{"compound": "Sr2Cu2In", "space_group": "C2/c", "method": "r2SCAN", "quadrupole coupling size (Cu) [MHz]": 31.4, "highest NQR line (Cu) [MHz]": 15.8, "field gradient Vzz (In) [×10²¹ V/m²]": -1.82, "field gradient's asymmetry (In)": 0.94, "quadrupole coupling size (In) [MHz]": 33.9, "highest NQR line (In) [MHz]": 5.23}
{"compound": "TlSn2Br6", "space_group": "C2/m", "method": "r²SCAN+rVV10", "mean Bader charge (Tl) [e]": 0.72, "mean Bader charge (Sn) [e]": 1.27, "mean Bader charge (Br) [e]": -0.54}
{"compound": "MgV4Rh5", "space_group": "P4/mmm", "method": "r2SCAN", "log moment slope with log volume": 2.61, "hydrostatic bulk modulus [GPa]": 195}
{"compound": "LaZn2", "space_group": "Fd-3m", "method": "r2SCAN", "states at the Fermi level per eV per atom of its element (La 5d)": 0.73, "states at the Fermi level per eV per atom of its element (La 4f)": 0.10, "states at the Fermi level per eV per atom of its element (Zn 3d)": 0.008}